Task: estimate the r2SCAN with semicore states result for an In atom (bonded to 5 O at 2.05 to 2.59 Å) in a-InGaZnO4 at a low density of 5.53 g/cm³ (quenched structure 8, no defects) (remark: such values missed their lab check, which had only other elements; a learned potential made the glass; the sign means little, as η is near 1).
Answer: quadrupole coupling C_Q of ¹¹⁵In 297 MHz